Calculated properties

HSE predicts that the S_Ge–V_Ge complex in diamond-cubic germanium (C3v-symmetric defect of charge -2, computed at the measured unit-cell dimensions) has a S–Ge separation averaged over 3 neighbours of the defect's sulfur atom (64-site supercell, single-k-point sampling) of 2.418 Å.